DFT results

crystal  symmetry  case  functional  a [Å]  lattice constant b [Å]  unit-cell edge length c [Å]  density ρ [g/cm3]  average nearest-neighbour interatomic distance [Å]  shortest Ga nearest-neighbour distance [Å]
In3GaSe4  Cmmm  -1.5% uniaxial strain along [001]  r²SCAN  8.256  11.71  4.025  6.234  2.868  2.938